Computed values

rev-vdW-DF2 gives an ordered monolayer of the phosphonic acid C12H27O3P (R-PO(OH)2 → RPO3* + H2, R = dodecyl) on clean Cu(100) (remark: not checked against measurements; a small difference, which magnifies errors) a reaction energy per added molecule (on going from 3.94 to 4.51 per nm², negative if favourable) of 0.1 eV and a reaction energy per added molecule (on going from 4.51 to 5.26 per nm², negative if favourable) of 2.7 eV.